Calculated properties

Compound, Space group, Case, Method, Surface energy [J/m²]
Zr3VPd4Pb4, P-43m, (111) surface, r2SCAN meta-GGA, 1.41
(110) MgO4SiV surface, P4122, -, r2SCAN meta-GGA, 1.55
(110) GeO6Tc2 surface, P42/mnm, -, r2SCAN meta-GGA, 1.33
(010) Ge4Te surface, Cmcm, -, r²SCAN+rVV10, 0.19
(201) C3Mo2V2 surface, C2/m, -, r2SCAN meta-GGA, 2.31
(301) KMoNaO4 surface, Pnma, -, r2SCAN meta-GGA, 0.34
(10-11) AsCrTi surface, P-62m, -, r2SCAN meta-GGA, 1.57
(111) Cl6Cs2InSb surface, Fm-3m, another cut, r2SCAN meta-GGA, 0.12